Simulation summary

We ran PBEsol on a thin (100)-oriented layer of IrSi2Ti (slab thickness of about 8 Å, indexed in the ordered cell, Ir atoms nearest the surface replaced with Pt) and found that its average nearest-neighbor distance is 2.468 Å, its thickness excluding van der Waals radii is 6.062 Å and its distance from a substituted site to the nearest host atom in the film is 2.476 Å.
When the (10-11) surface of Ag4Te3 [R-3m] (7.2 Å film) is calculated with PBEsol, the average nearest-neighbor distance is 2.671 Å, the z_max − z_min of the slab's atomic positions is 6.083 Å and the minimum atomic pair distance r_min is 2.638 Å.
When the (001) surface of Cu3Al2 [C2/m] (4.2 Å film) is calculated with PBEsol, the average nearest-neighbor distance is 2.449 Å, the z_max − z_min of the slab's atomic positions is 2.797 Å and the minimum atomic pair distance r_min is 2.445 Å.
When the (11-20) surface of WP [P-6m2] (4.8 Å film) is calculated with PBEsol, the average nearest-neighbor distance is 2.419 Å, the z_max − z_min of the slab's atomic positions is 3.718 Å and the minimum atomic pair distance r_min is 2.357 Å.
When a thin (10-10)-oriented layer of AsKSn (~7 Å thick, outermost As replaced by Sb) is calculated with PBEsol, the average nearest-neighbor distance is 2.909 Å, the thickness excluding van der Waals radii is 6.575 Å and the distance from a substituted site to the nearest host atom in the film is 2.830 Å.
When the (010) facet of orthorhombic CuS2Zn [Pmc2_1] (6.5 Å thick) is calculated with PBE, the average nearest-neighbor distance is 2.252 Å, the z_max − z_min of the slab's atomic positions is 4.689 Å and the minimum atomic pair distance r_min is 2.232 Å.
When the (110) facet of cubic ITl [Fm-3m] (10.1 Å thick) is calculated with PBE, the average nearest-neighbor distance is 3.366 Å, the z_max − z_min of the slab's atomic positions is 7.352 Å and the minimum atomic pair distance r_min is 3.354 Å.
When the (11-20) surface of CrN [P-6m2] (7.9 Å film) is calculated with PBEsol (remark: doubtful), the average nearest-neighbor distance is 1.940 Å, the z_max − z_min of the slab's atomic positions is 6.574 Å and the minimum atomic pair distance r_min is 1.875 Å.
When the (110) facet of tetragonal GeMoSi [I4mm] (11.6 Å thick) is calculated with PBE, the average nearest-neighbor distance is 2.584 Å, the z_max − z_min of the slab's atomic positions is 9.495 Å and the minimum atomic pair distance r_min is 2.514 Å.
We ran PBE on a (110) film of SrHg (about 8 Å thick, with Ba for the outermost Sr) and found that its average nearest-neighbor distance is 3.416 Å, its thickness excluding van der Waals radii is 6.183 Å and its distance from a substituted site to the nearest host atom in the film is 3.492 Å.
We ran PBEsol on the (010) facet of orthorhombic AuLa [Cmcm] (22.7 Å thick) and found that its average nearest-neighbor distance is 3.096 Å, its z_max − z_min of the slab's atomic positions is 20.07 Å and its minimum atomic pair distance r_min is 3.029 Å.
When the (100) facet of tetragonal AsNa3Se4 [P-42_1c] (11.1 Å thick) is calculated with PBE, the average nearest-neighbor distance is 2.598 Å, the z_max − z_min of the slab's atomic positions is 10.42 Å and the minimum atomic pair distance r_min is 2.334 Å.
We ran PBEsol on the (001) facet of stishovite (O2Si) (5.4 Å thick) and found that its average nearest-neighbor distance is 1.675 Å, its z_max − z_min of the slab's atomic positions is 5.792 Å and its minimum atomic pair distance r_min is 1.674 Å.
When a sheet of WSSe [P-3m1] (4 layers) is calculated with PBE+D3(BJ), the average nearest-neighbor distance is 2.453 Å, the thickness excluding van der Waals radii is 21.94 Å and the average layer-to-layer distance is 6.205 Å.
When an ultrathin sheet of trigonal GaSSeTl [P3m1] (number of layers: 4) is calculated with PBE+D3(BJ), the average nearest-neighbor distance is 2.538 Å, the thickness excluding van der Waals radii is 29.20 Å and the average layer-to-layer distance is 8.028 Å.
We ran PBE on the (11-20) facet of rhombohedral Hg5SSe2Te2 [R3m] (4.5 Å thick) and found that its average nearest-neighbor distance is 2.630 Å, its z_max − z_min of the slab's atomic positions is 3.055 Å and its minimum atomic pair distance r_min is 2.500 Å.
When the (100) surface of HfTiO4 [I-4m2] (5.8 Å film) is calculated with r²SCAN, the average nearest-neighbor distance is 1.891 Å, the z_max − z_min of the slab's atomic positions is 4.756 Å and the minimum atomic pair distance r_min is 1.746 Å.
We ran PBE on the (100) surface of LaNi2B2C [I4/mmm] (5.7 Å film) and found that its average nearest-neighbor distance is 1.862 Å, its z_max − z_min of the slab's atomic positions is 3.987 Å and its minimum atomic pair distance r_min is 1.462 Å.
We ran r2SCAN+D3(BJ) on an ultrathin sheet of orthorhombic Te2W (1L) and found that its average nearest-neighbor distance is 2.744 Å, its thickness excluding van der Waals radii is 4.151 Å, its lattice parameter a is 3.491 Å and its b-axis length is 6.278 Å.
We ran PBEsol on a (110) film of ZrSi2 (about 7 Å thick, with Ti for the outermost Zr) and found that its average nearest-neighbor distance is 2.485 Å, its thickness excluding van der Waals radii is 5.671 Å and its distance from a substituted site to the nearest host atom in the film is 2.492 Å.
We ran PBEsol on the (11-20) facet of rhombohedral ordered Sc0.5In0.5N [R-3m] (9.8 Å thick) and found that its average nearest-neighbor distance is 2.152 Å, its z_max − z_min of the slab's atomic positions is 8.043 Å and its minimum atomic pair distance r_min is 2.061 Å.
We ran PBEsol on a thin (11-20)-oriented layer of NTa (~7 Å thick, outermost Ta replaced by Nb) and found that its average nearest-neighbor distance is 2.137 Å, its thickness excluding van der Waals radii is 5.685 Å and its distance from a substituted site to the nearest host atom in the film is 2.056 Å.
When a thin (11-20)-oriented layer of Sb (~9 Å thick, outermost Sb replaced by As) is calculated with PBE, the average nearest-neighbor distance is 2.590 Å, the thickness excluding van der Waals radii is 5.802 Å and the distance from a substituted site to the nearest host atom in the film is 2.761 Å.
When the (11-20) surface of wurtzite CdTe [P63mc] (4.6 Å film) is calculated with PBEsol, the average nearest-neighbor distance is 2.728 Å, the z_max − z_min of the slab's atomic positions is 2.782 Å and the minimum atomic pair distance r_min is 2.728 Å.